compound & symmetry & system & theory & remark & defect formation enthalpy ΔHf [eV] \\
\hline
monoclinic sodium scandium zinc nitride NaScZn4N4 & P2/m, no. 10 & neutral zinc-site vacancy (V_{Zn}) (4-fold site), pure-element reservoirs, 30-atom supercell & r²SCAN+D3(BJ)-ATM & doubtful: it includes the strain energy of another functional's geometry & 2.49 \\
cubic lithium arsenide Li3As & Fm-3m, no. 225 & neutral lithium-site vacancy (V_{Li}) (next to 8 Li), supercell size: 64 atoms, chemical potential limit: Li-rich & PW91 & doubtful: it includes the strain energy of another functional's geometry & 0.76 \\
monoclinic tantalum niobium vanadium nitride Ta2NbVN4 & Cm, no. 8 & neutral antisite vanadium on the tantalum sublattice (site 1 of 2), pure-element reservoirs, 24-atom supercell & MACE-MPA-0 (machine-learned potential) & - & 0.54 \\
2H-SiC & P63mc & neutral Li interstitial, under -0.75% of biaxial strain in the (0001) plane, 48-atom cell, Si-rich & r2SCAN meta-GGA & doubtful & 3.41 \\